Simulation summary

r2SCAN meta-GGA predicts that interstitial Ir in 4H-SiC (space group P63mc) (4H polytype, charge +1, atom: Si with 3 C at 1.81 to 2.00 Å and 1 Ir at 2.18 Å, 2.2 Å from the defect) has a net Bader charge on Si in the ground state of 2.59 e and a shift in the QTAIM atomic charge of Si from its value in the defect-free crystal of -0.15 e.